Computed values

one F atom on free-standing graphene with a six-atom hole (one ring) whose 6 rim atoms are replaced by N, at the transition state for passing through
functional: r2SCAN+rVV10
deformation energy E_def of the sheet: 0.01 eV
net magnetic moment: 1 μ_B

one Cs atom on a free-standing trigonal-prismatic (1H) WSe₂ monolayer missing two adjacent Se atoms from its upper face, TS for passing through the sheet
functional: r2SCAN+rVV10
sheet deformation energy: 7.20 eV